First-principles data

## low-density a-InGaZnO4 (ρ = 5.53 g/cm³), Zn atom (bonded to 3 O and 1 H; to 4 O without the defect; 1.78 Å from the defect) at an O vacancy holding one H (charge -1; as H on metal; the missing O was bonded to 2 In, 1 Ga and 1 Zn; nearest metals Zn at 1.9 Å, Ga at 2.0 Å, In at 2.6 Å, In at 2.8 Å and Ga at 3.2 Å)
HSE06 on r²SCAN geometries results
remark: such values missed their lab check; a learned potential made the glass; metals trap two of the electrons, and in HSE06 such forms are almost never as stable as charge +1
quadrupole coupling C_Q of ⁶⁷Zn: -24.9 MHz